r2SCAN+rVV10 run on interstitial O at the 180° domain wall on (010) in polar orthorhombic (Pca21) HfO2, with the tetragonal pattern kept and the polar layers in register, charge -2, defect at (0, 0, 0.5) of the non-polar parent's cell, one defect per 53 Å² of wall, wall moving with oxygen staying in its cation tetrahedron (remark: not checked against measurements; the defect partly reverses its neighbours; the defect changes its form as the wall passes; a layer can be half reversed, so the wall's places are only nominal; the extra O can hold its layer partly reversed; the wall slides freely from some places; uncorrected for its images' field, which can attract the wall) finished: maximum cumulative energy rise as the domain wall passes the defect, easier direction = 0.590 eV, ΔE_barrier for the DW to pass the defect, overall, harder direction = 0.591 eV
PBE0-D3(BJ)//ωB97X-D3(BJ) run on gas-phase dissociative ionization e⁻ + MnCpF → MnF⁺ + Cp + 2 e⁻ (remark: not checked against measurements) finished: reaction threshold energy from thermochemistry at 0 K = 11.24 eV
HSE06 hybrid DFT run on bixbyite In2O3, arsenic interstitial defect (As_i), in the lowest form on its migration path (remark: a rival form or path lies close; not checked against measurements) finished: Ω_rel for q = +3 with E_F at the valence-band maximum = 19.6 Å^3, relaxation volume (charge state +3, electron reservoir at the CBM) = 37.4 Å^3
transition-state theory on PBEsol with r2SCAN+rVV10's prefactor run on a single Co adatom on Ir(100) (remark: the same calculation in r2SCAN+rVV10 missed its lab check on barriers; the prefactor is assumed, and may be tenfold off) finished: exchange rate per path with a surface atom at 25 °C = 4.1e-11 s⁻¹, exchange rate per path with a surface atom at 100 °C = 1.8e-06 s⁻¹, exchange rate per path with a surface atom at 250 °C = 0.35 s⁻¹, exchange rate per path with a surface atom at 400 °C = 300 s⁻¹
rev-vdW-DF2 run on SiCl2 on Si-terminated C54-TiSi2(111) finished: minimum adsorbate–surface Si–Ti distance = 2.49 Å, shortest bond from adsorbate Si to surface Si = 2.55 Å, Cl–Si bond length in the adsorbate = 2.10 Å
ωB97M(2)//PBE0-D3(BJ) run on gas-phase reaction YI3 + NH3 → YI2(NH2) + HI (remark: not checked against measurements) finished: 298 K reaction enthalpy = 101.5 kJ/mol
RPBE-D3//r2SCAN+rVV10 run on SiMe3Cl adsorbed on bare β-Ga2O3(010), coverage 0.73 per nm², reacted: split into SiC3H9 (on O) and Cl (on Ga), 1 Si-Cl bond opened (remark: not checked against measurements; the surface is metastable, as it has a lower form; other products may be lower) finished: ΔE_ads, reactive, from the gas phase (exothermic < 0) = -2.24 eV
a collision-limit estimate on PBE0-D3(BJ) with Lindemann falloff run on gas-phase reaction TaCl5 → TaCl4 + Cl (remark: not checked against measurements) finished: log10 of the upper-bound first-order rate constant (s⁻¹) at 300 °C under 100 Pa of N2 = -14.6
ωB97X-D3(BJ) run on gaseous SnCl2(OH)⁻, singlet, anion of: dichloro(hydroxo)tin finished: zero-point energy = 0.397 eV, harmonic frequency of the softest vibrational mode = 101 cm⁻¹, largest harmonic wavenumber = 3878 cm⁻¹
PBEsol (partly with r2SCAN force constants) + T-matrix and Boltzmann transport run on zinc-blende AlP, germanium-on-aluminum substitution (GeAl), charge +1, no free-carrier scattering, 1e20 defects/cm³ (remark: the same calculation in r2SCAN missed its lab check on dopants that give free carriers; the defect's scattering is probably a little low) finished: phonon thermal conductivity at 200 K = 81.3 W/(m·K), phonon thermal conductivity at 400 K = 41.1 W/(m·K), phonon thermal conductivity at 600 K = 27.4 W/(m·K)
optB88-vdW//rev-vdW-DF2 run on decomposition of chemisorbed or physisorbed CH2 to surface-bound CH and H on Al/Ni-terminated NiAl(110) (remark: the same calculation in rev-vdW-DF2 missed its lab check) finished: barrier height from the adsorbed reactant to the transition state = 0.34 eV
HSE06 on r2SCAN geometries run on InGaZnO4 (amorphous, quench rate = 3 K/ps), Ga atom (bonded to 4 O; 3.95 Å from the defect) at an O vacancy holding one H (charge -1; as H on metal; the missing O was bonded to 2 Ga and 1 Zn; nearest metals Zn at 1.4 Å, Ga at 1.4 Å, Ga at 2.0 Å, Zn at 3.4 Å and Zn at 3.7 Å) (remark: such values missed their lab check; a learned potential made the glass; it may ionize in a larger cell; metals trap two of the electrons, and in HSE06 such forms are almost never as stable as charge +1) finished: ⁷¹Ga C_Q = -9.3 MHz
r2SCAN-D4//ωB97X-D3(BJ) run on gas-phase dissociative ionization e⁻ + GeMe2(NMe2) → GeMe(NMe2) + CH3⁺ + 2 e⁻ (remark: not checked against measurements) finished: reaction threshold energy from thermochemistry at 0 K = 11.58 eV
r2SCAN+rVV10//rev-vdW-DF2 run on gaseous Sb2Cl10 in the saturated vapor over solid Sb2Cl10 (SMILES [Cl][Sb-]1([Cl])([Cl])([Cl])[Cl+][Sb-]([Cl])([Cl])([Cl])([Cl])[Cl+]1), molecular crystal, space group P21/c, 4 formula units per primitive cell (remark: the same calculation in rev-vdW-DF2 missed its lab check on differences between like compounds; melting and decomposition are ignored) finished: molar fraction at a saturation vapour pressure of 1 Torr = 1.1e-06
r2SCAN on r2SCAN+rVV10 geometries run on substitutional Cr on the Al site at the 180° domain wall lying in the (10-10) plane of wurtzite AlN, the zigzag inversion boundary IDB*, charge 0, one defect per 93 Å² of wall, wall moving held flat (remark: not checked against measurements) finished: energy barrier for the domain wall to step through the defect in the easier direction = 2.824 eV, harder-direction activation barrier for a domain-wall step across the defect = 3.093 eV, maximum cumulative energy rise as the domain wall passes the defect, easier direction = 3.376 eV, ΔE_barrier for the DW to pass the defect, overall, harder direction = 3.377 eV, domain-wall motion barrier without the defect, for the same wall area = 3.110 eV
PBE0-D3(BJ)//ωB97X-D3(BJ) run on Ni(OH)(g) + e⁻ → Ni(g) + OH⁻(g) (remark: not checked against measurements; the double hybrid and the other functionals disagree) finished: reaction threshold energy from thermochemistry at 0 K = 1.66 eV
scalar-relativistic ωB97M-V run on two-atom system of uncharged Na and P in free space, lowest electronic state found, classical scattering by the repulsive part of the potential, by centre-of-mass energy (remark: not checked against measurements) finished: momentum-transfer cross section at 100 eV = 2.39 Å², momentum-transfer cross section at 300 eV = 1.34 Å², momentum-transfer cross section at 1000 eV = 0.592 Å², momentum-transfer cross section at 3000 eV = 0.234 Å²
PBEsol on r2SCAN geometries run on TiN(001)/a-HfO2/a-SiO2/TiN(001) with 1.7 nm⁻² of excess O, model's 27 O atoms bonded to three Hf in the amorphous HfO2 in a stack (remark: atoms' shifts narrowly missed their lab check; one small model of the interface; the shift's zero is unsure by a few tenths of an eV) finished: average initial-state O 1s core-level shift relative to the mean line in amorphous HfO2 3 to 5.5 Å from the metal = 0.08 eV, minimum initial-state O 1s core-level shift relative to the mean line in amorphous HfO2 3 to 5.5 Å from the metal = -0.50 eV, maximum initial-state ΔE_B(O 1s) relative to the mean E_B at 3–5.5 Å from the metal in amorphous HfO2 = 0.59 eV
LAK on r2SCAN geometries run on amorphous 10:1:1 indium-gallium-zinc oxide, In atom (bonded to 6 O at 2.09 to 2.47 Å), defect-free, quenched sample 2 (remark: such values missed their lab check, which had only other elements; a learned potential made the glass) finished: C_Q(¹¹⁵In) = -180 MHz
rev-vdW-DF2//r2SCAN+rVV10 run on bare Cu(111), reaction [C4H9S]* + CoCp2 → C5H5* + [C4H9S]Co(C5H5) (CoCp2 = bis(cyclopentadienyl)cobalt) at a full inhibitor layer of butanethiol (bound by BuSH → C4H9S* + ½ H2; 6.1 per nm²), 1.48 nm² cell (remark: not checked against measurements; an inhibitor lifts off the surface, over an unknown barrier; from a constrained structure, not a true saddle) finished: transition-state energy referenced to the reactants at infinite separation = 3.91 eV, surface reaction barrier starting from the adsorbed state = 4.23 eV
CCSD(T)//ωB97X-D3(BJ) run on the gas-phase dissociation CrO2Br2 → CrOBr2 + O (remark: not checked against measurements; some of this molecule's thresholds have a large triples correction; spin-contaminated) finished: bond dissociation energy (BDE) at 0 K = 4.54 eV
transition-state theory on HSE06-D3(BJ)//r2SCAN+rVV10 run on a-Ta2O5 with a surface OH coverage of 4.7 per nm², reaction C4H12NOSi* + H2 → C4H13NOSi + H* at a full inhibitor layer of bis(dimethylamino)dimethylsilane (bound by SiMe2(NMe2)2 + H* → SiC4H12N* + C2H7N; 3.1 per nm²), 1.27 nm² cell, gas at 10 Pa (remark: r2SCAN+rVV10 missed its lab check on layers' densities and losses; an unconfirmed saddle; one patch of a glass that a learned potential made; the loss may only thin the layer; the slab has a lower form; with estimated vibrations) finished: log10 of the site-normalised net rate (s⁻¹) at 150 °C, parallel reactions not considered = -17.9, log10 of the site-normalised net rate (s⁻¹) at 250 °C, parallel reactions not considered = -12.8, log10 of the site-normalised net rate (s⁻¹) at 350 °C, parallel reactions not considered = -9.5, log10 of the site-normalised net rate (s⁻¹) at 450 °C, parallel reactions not considered = -7.3
RPBE//rev-vdW-DF2 run on the reaction CCHCHC* → 2 CHC* on Al/Ir-terminated IrAl(110) finished: barrier height from the adsorbed reactant to the transition state = 1.90 eV
PBEsol on rescaled r2SCAN geometries run on CoSi (space group P213, No. 198), free-standing (100) slab, 1.1 nm thick,, 20 atomic layers, both faces Co/Si-terminated and cut 0.87 Å above the next Co/Si layer (remark: not checked against measurements) finished: excess energy with respect to bulk at 0 K = 0.275 eV/atom, excess energy per unit nominal surface area at 0 K = 2.29 J m-2
DFT-LDA run on anatase TiO2 with 2 Ce for Ti in 8 formula units, one quasi-random cell, stress-free, space group P-1, the ideal anatase cell's axes a ≤ b, single domain at 0 K and fixed strain (remark: the same calculation in r2SCAN+rVV10 missed its lab check; the anatase cell is partly reconstructed) finished: average static dielectric constant = 40.5, ε_a(0) = 30.5, static relative permittivity along the b axis = 63.3, static permittivity parallel to the c axis = 27.7
transition-state theory on r2SCAN+rVV10 run on silanol-terminated SiO2(101) in the α-cristobalite structure, α_OH = 4.9 OH/nm² (single silanols only), reaction O-Si(nPr)(OMe)2* + H → O-Si(OMe)2* + C3H8 (ligand's removal by a hydrogen atom; following O-H* + Si(nPr)(OMe)3 → O-Si(nPr)(OMe)2* + MeOH; the grafted Si is bonded to one O of the surface), 1.63 nm² cell (remark: not checked against measurements) finished: log10 of the number of barrier crossings per second per free site from the gas at 1 Torr, 100 °C = -10.9, log10 of the number of barrier crossings per second per free site from the gas at 1 Torr, 200 °C = -7.5, log10 of the number of barrier crossings per second per free site from the gas at 1 Torr, 300 °C = -5.2, log10 of the number of barrier crossings per second per free site from the gas at 1 Torr, 400 °C = -3.6
HSE06 on r2SCAN geometries run on amorphous In-Ga-Zn oxide (In:Ga:Zn = 2:1:3), O atom (bonded to 1 In, 1 Ga and 2 Zn; 3.35 Å from the defect) at an O vacancy (charge 0; the missing O was bonded to 1 In, 1 Ga and 2 Zn; nearest metals Zn at 1.7 Å, In at 1.7 Å, Ga at 2.0 Å, Zn at 2.4 Å and Zn at 3.5 Å) (remark: such values missed their lab check; a learned potential made the glass; it may ionize in a larger cell; includes a lasting rearrangement of the glass) finished: ¹⁷O quadrupole coupling constant (C_Q) = -2.76 MHz
r2SCAN+rVV10 run on Ru(0001) with one hcp-bound O atom per four top-layer Ru atoms (2×2 periodicity), surface Ru atom (bonded to O and 9 Ru, and to S of the adsorbate; 1.1 Å below the adsorbate-free surface's top heavy atom; one of 2 alike) beside reacted SOCl2 (split into OS (on Ru) and 2 × Cl (on Ru)), coverage 0.99 per nm² (remark: other products may be lower) finished: ruthenium–oxygen bond length = 2.04 Å, min. Ru-Ru bond distance = 2.60 Å, maximum bond distance r_max(Ru–Ru) = 2.85 Å, interatomic distance of the Ru-S bond (substrate to adsorbate) = 2.29 Å
DD-PBE0 on HSE06 geometries run on 4H-SiC, tungsten interstitial defect (W_i), 4H polytype, charge +3, spin 1/2, about Cs symmetry, nucleus: W with 6 C at 1.98 to 2.48 Å and 5 Si at 2.25 to 2.50 Å, part of the defect and with the most spin finished: N↑ − N↓ in the atom's Voronoi cell = 0.397 electrons
optB88-vdW//rev-vdW-DF2 run on reaction [NiCl2]2(g) + 7/5 Si2H6(g) → Ni2Si(s) + 2/5 SiHCl3(g) + 7/5 SiCl2(g) + 4 H2(g) (remark: this method missed its lab check, putting depositions too far uphill) finished: reaction energy (electronic) = -4.62 eV, thermodynamic driving force as ΔG of reaction at 200 °C, each gas at 1 bar = -6.33 eV, thermodynamic driving force as ΔG of reaction at 300 °C, each gas at 1 bar = -6.65 eV, thermodynamic driving force as ΔG of reaction at 400 °C, each gas at 1 bar = -6.97 eV
DFT (PBEsol) run on monoclinic (P21/c) Hf0.5Zr0.5O2 with C on 3.12% of the cation sites, stress-free, one quasi-random Zr16Hf15CO64 cell finished: average clamped static dielectric constant = 18.7, lowest principal static dielectric constant at constant strain = 15.9, ε_2^S (static, ε_1^S ≤ ε_2^S ≤ ε_3^S, principal values) = 19.5, maximum principal value of the clamped static dielectric tensor (constant strain) = 20.7
HSE06 on r2SCAN geometries run on non-crystalline In-Ga oxide of metal composition In:Ga = 1:2, In atom (neighbours O at 2.12, 2.15, 2.16 and 2.26 Å; H at 1.77 Å; nearest metal Ga at 2.99 Å; 1.77 Å from the defect) at interstitial H (charge -1; as H on metal; nearest metals In at 1.8 Å, Ga at 1.9 Å, Ga at 3.2 Å, In at 3.3 Å and Ga at 3.7 Å) (remark: such values missed their lab check, which had only other elements; a learned potential made the glass; usually not the lowest form at this charge) finished: C_Q(¹¹⁵In) = -220 MHz, quadrupole asymmetry parameter η = 0.54